Crystal & Symmetry & Method & Reflectance (450 nm) [%] & Reflectance (550 nm) [%] & Reflectance (633 nm) [%] & Reflectance (650 nm) [%] \\
\hline
PtIn2 & C2/m, No. 12 & r2SCAN & 59 & 58 & 62 & 62 \\
TiCu6Zn5 & Cmmm, No. 65 & r2SCAN & 65 & 68 & 67 & 66 \\
TbOsGa3 & Pm-3m, No. 221 & r2SCAN & 53 & 49 & 51 & 51 \\
Sr4Ag3Zn & Pmm2, No. 25 & r2SCAN & 58 & 65 & 64 & 64 \\
ScRu5Al4 & P4/mmm, No. 123 & r2SCAN & 37 & 31 & 48 & 56 \\
B2 LuIr & Pm-3m & r2SCAN & 24 & 63 & 71 & 72 \\
LiCaGe & Pnma & r2SCAN & 43 & 28 & 31 & 31 \\
ordered CoTe1.5Se0.5 & C2/m, No. 12 & r2SCAN+rVV10 & 51 & 53 & 51 & 50 \\